First-principles data

crystal; space group; functional; result
Ba2NiPdSb2; P-6m2; r²SCAN+rVV10; magnetic moment at the Ni site 0.39 μ_B
BaCuMnSe3; P21/m; r²SCAN; "magnetic moment at the Cu site -0.08 μ_B; magnetic moment at the Mn site 4.02 μ_B"